Computed values

* AsH (Ama2): PET-OMat-S+D3(BJ) (machine-learned potential) (remark: doubtful: it relaxed to a cell whose proportions differ from the given one's by over 8%) volume per atom 15.6 Å3/atom
* NbRu2Mo5 (I4/mmm): PBEsol calculated electronic band gap 0.00 eV
* PtRbO6I (P312): r2SCAN+D3(BJ)-ATM (remark: doubtful) electron effective mass 1.92 m₀
* NaBaAgSnTeS3 (P1): LDA (remark: doubtful: it includes the strain energy of another functional's geometry) E_f -0.93 eV/atom
* CdSiPBi (I212121): AM05 volume per atom 26.5 Å3/atom
* Sn2Te5 (C2/m): HSE06 unit cell dimension a 14.69 Å, cell parameter along the b axis 4.294 Å, c-axis lattice parameter 9.834 Å, density 5.664 g cm⁻³, mean nearest-neighbour distance 2.852 Å, conventional unit cell angle β 124.2 °
* Li2AgPSe2S2 (Fmm2): PBEsol aggregate compressional wave velocity VP 3.836 km s⁻¹, transverse sound velocity vt of the polycrystalline aggregate 1.798 km s⁻¹, Debye characteristic temperature from elastic data 218.8 K
* BiLiNa2 (P63/mmc): HSE06 E_f -0.52 eV/atom